Computed values

## W3PN2 [P-62c, no. 190]
mBEEF results
N(E) within ~0.4 eV of EF: 0.466 states/eV per atom

## MoIr3 [P63/mmc, no. 194], Nb at the Mo position (Nb_Mo), 16.7% Nb substitution
HSEsol results
N(E) within ~0.4 eV of EF: 0.433 states/eV per atom

## Ca2Pd3AuAs4 [P-4m2, no. 115]
DFT (LDA) results
N(E) within ~0.4 eV of EF: 0.363 states/eV per atom

## Ta2Al [I41/amd, no. 141]
rev-vdW-DF2 results
N(E) within ~0.4 eV of EF: 0.540 states/eV per atom

## Ti2NAs [R3m, no. 160], neutral Ti vacancy defect (Vac_Ti) (site 1 of 2), 28-atom host supercell
DFT-r2SCAN results
N(E) within ~0.4 eV of EF: 0.430 states/eV per atom

## VZn7 [Fm-3m, no. 225], Mo at the vanadium position (Mo_V), 1-in-4 replacement
r2SCAN+rVV10 results
remark: doubtful
N(E) within ~0.4 eV of EF: 0.309 states/eV per atom

## V2ZnHg3Ga2 [Fmmm, no. 69]
DFT-HSE06 results
N(E) within ~0.4 eV of EF: 0.268 states/eV per atom
Voigt–Reuss–Hill shear modulus: 49.25 GPa
polycrystalline Young's modulus (Hill): 129.4 GPa
ω_max(Γ) of the simulation cell: 236.0 cm-1
VZn2Ga–VHg2Ga mixing energy (P4/mmm endmembers as reference): 21.96 meV per atom
Poisson's ratio (Hill): 0.314

## Rh3In [I4/mmm], Ni substituting for Rh (site 2 of 2), 16.7% Ni
N12 results
N(E) within ~0.4 eV of EF: 1.136 states/eV per atom
spin polarization near EF: 0.18 %
net spin magnetic moment per cell: 0.587 Bohr magnetons
largest atomic spin magnetic moment: 0.164 Bohr magnetons

## CrAg3Se4 [P-43m, no. 215], Cd at the Ag position (Cd_Ag), 8.33% Cd substitution
DFT-PBEsol results
N(E) within ~0.4 eV of EF: 0.406 states/eV per atom
spin polarization near EF: 60.32 %
net spin magnetic moment per cell: 5.09 Bohr magnetons
largest atomic spin magnetic moment: 1.776 Bohr magnetons

## Cr3Co5 [Cmmm, no. 65]
DFT-r2SCAN results
remark: doubtful
N(E) within ~0.4 eV of EF: 0.774 states/eV per atom
spin polarization near EF: -69.73 %
Voigt–Reuss–Hill shear modulus: 86.53 GPa
polycrystalline Young's modulus (Hill): 217.2 GPa
largest atomic spin magnetic moment: 2.884 Bohr magnetons
Poisson's ratio (Hill): 0.255

## CsCl-type CoSi [Pm-3m], Ga substituting for Si, 1 in 16
DFT-r2SCAN results
N(E) within ~0.4 eV of EF: 0.351 states/eV per atom
spin polarization near EF: -47.03 %
net spin magnetic moment per cell: 14.69 Bohr magnetons
largest atomic spin magnetic moment: 0.974 Bohr magnetons

## IrPtTe6 [R-3, no. 148], Fe at the Ir position (Fe_Ir), 1-in-4 replacement
DFT-r2SCAN results
N(E) within ~0.4 eV of EF: 0.411 states/eV per atom

## Fe3Pt2Ni7 [P4/mmm], neutral Pt-on-Ni antisite (next to 4 Fe, 4 Ni and 4 Pt), 48-atom cell
BEEF-vdW results
N(E) within ~0.4 eV of EF: 0.912 states/eV per atom
spin polarization near EF: -60.07 %
net spin magnetic moment per cell: 56.85 Bohr magnetons
largest atomic spin magnetic moment: 3.013 Bohr magnetons

## FeNb2S6, 2D sheet
DFT-PBEsol results
N(E) within ~0.4 eV of EF: 0.413 states/eV per atom
spin polarization near EF: -55.10 %
largest atomic spin magnetic moment: 2.118 Bohr magnetons

## Pt4Pd3Al [I4/mmm]
DFT-PBEsol results
N(E) within ~0.4 eV of EF: 0.943 states/eV per atom

## TaW2MoS8 [Cm], neutral Mo-on-W antisite (site 2 of 2), 24-atom cell
GFN1-xTB (tight binding) results
N(E) within ~0.4 eV of EF: 0.319 states/eV per atom

## Sc6ZnSe5 [C2/m, no. 12]
DFT-HSE06 results
N(E) within ~0.4 eV of EF: 0.313 states/eV per atom

## Nb2NiSi2 [Immm, no. 71]
DFT-HSE06 results
N(E) within ~0.4 eV of EF: 0.230 states/eV per atom
Voigt–Reuss–Hill shear modulus: 139.0 GPa
polycrystalline Young's modulus (Hill): 344.4 GPa
Poisson's ratio (Hill): 0.239

## VCu5Al2 [Pmmm], neutral Al vacancy (site 2 of 2), 32-atom cell
r2SCAN+rVV10 results
N(E) within ~0.4 eV of EF: 0.352 states/eV per atom
net spin magnetic moment per cell: 0.000 Bohr magnetons
largest atomic spin magnetic moment: 1.987 Bohr magnetons

## Hf2In4Ga [P4/mbm, no. 127], neutral In on the Hf site (In_Hf), 28-atom host supercell
DFT (LDA) results
N(E) within ~0.4 eV of EF: 0.495 states/eV per atom

## ZrNbZn6 [P4/mmm, no. 123], Ag at the Zn position (Ag_Zn) (next to 4 Nb and 8 Zn), 1-in-24 replacement
DFT-HSE06 results
N(E) within ~0.4 eV of EF: 0.410 states/eV per atom

## TiRu6Al5 [I4/mmm, no. 139]
SOGGA11 results
N(E) within ~0.4 eV of EF: 0.711 states/eV per atom

## Pd3Bi [Pmma, no. 51]
r2SCAN+D3(BJ) results
N(E) within ~0.4 eV of EF: 0.473 states/eV per atom

## VCuAl [I4mm], neutral V vacancy, 27-atom cell
DFT (LDA) results
N(E) within ~0.4 eV of EF: 0.540 states/eV per atom

## Mg14NiSn [Amm2, no. 38], neutral Mg vacancy defect (Vac_Mg) (site 1 of 7), 32-atom host supercell
BLYP results
N(E) within ~0.4 eV of EF: 0.405 states/eV per atom

## Nb5Se4 [I4/m, no. 87]
DFT-r2SCAN results
N(E) within ~0.4 eV of EF: 0.517 states/eV per atom

## fcc Au, substitutional Ge (Ge_Au), 1-in-27 replacement
DFT-PBEsol results
remark: doubtful
N(E) within ~0.4 eV of EF: 0.279 states/eV per atom

## HfW2TiSi4 [Pm, no. 6], Sb at the Si position (Sb_Si) (site 1 of 4), 1-in-16 replacement
DFT-HSE06 results
N(E) within ~0.4 eV of EF: 0.236 states/eV per atom

## D024 TiPd3 [P63/mmc, no. 194], Fe at the Ti position (Fe_Ti) (site 2 of 2), 1-in-12 replacement
r2SCAN+rVV10 results
N(E) within ~0.4 eV of EF: 0.315 states/eV per atom
spin polarization near EF: -14.76 %
net spin magnetic moment per cell: 4.501 Bohr magnetons
largest atomic spin magnetic moment: 3.621 Bohr magnetons

## Ca4YSe5 [I4/m, no. 87], Cl at the Se position (Cl_Se) (next to 4 Ca and 2 Y), 1-in-15 replacement
TM results
N(E) within ~0.4 eV of EF: 0.286 states/eV per atom

## Ti4SiC2Sb [P-6m2], neutral Sb vacancy, 32-atom cell
r2SCAN+SOC results
N(E) within ~0.4 eV of EF: 0.509 states/eV per atom

## Ta5VC3 [P3m1, no. 156], neutral vanadium vacancy defect (Va_V), 36-atom host supercell
OFR2 results
N(E) within ~0.4 eV of EF: 0.384 states/eV per atom